Calculated properties

compound, space group, system, method, remark, result, measured
RhCo4, #71, -, MACE-MPA-0 (machine-learned potential), -, shear modulus (Hill average) 105.8 GPa; Young's modulus (Hill average) 271.9 GPa; Poisson's ratio (Hill average) 0.284; longitudinal speed of sound in a polycrystal 6.067 km/s; transverse speed of sound in a polycrystal 3.330 km/s; elastic Debye temperature 485.7 K, -
α-sodium vanadium trioxide, -, "(001) slab, 5.6 Å film", DFT (PBE), -, electron affinity 4.17 eV, -
SnS2, Fd-3m, "(001) surface, 5.2 Å film", DFT (PBEsol), -, mean distance to the nearest neighbour 2.472 Å; distance between the film's outermost nuclei 2.933 Å; shortest distance between two atoms 2.457 Å, -
SnGe2, #156, -, PET-OMat-S (machine-learned potential), -, energy of formation 0.04 eV/atom, -
BaSr4Ta2Nb2O15, #156, -, DFT (PBE), doubtful: it includes the strain energy of another functional's geometry, energy of formation -2.94 eV/atom, -
InScN2, #8, "oxygen substitutional on nitrogen (O_N) (site 2 of 6), 1 in 18", DFT (PBEsol), -, calculated widest gap near the Fermi level 1.543 eV; calculated gap between filled and empty levels 0.000 eV, -
tetragonal strontium titanium trioxide, -, "(100) slab, 11.0 Å film", PET-OMAD-S (machine-learned potential), -, surface energy 1.05 J/m2, -
AlInP6O18, #1, -, DFT (PBE), -, volume 13.0 Å³/atom, -
GaAlS3, #161, -, DFT (PBEsol), -, static permittivity 19.7, -
Pd (palladium), -, "(10-10)-oriented film, about 14 Å thick, with Ru for the outermost Pd", DFT (PBE), -, net moment 0.55 μB/atom, -
rock-salt zirconium(IV) carbide, -, "(001) slab, 7.1 Å film", DFT (PBE), -, work function 3.80 eV, ZrC (Fm-3m): work function 3.8 eV
KIn2Ga2, #139, "(100) slab, 4.6 Å film", DFT (PBE), -, work function 3.24 eV, -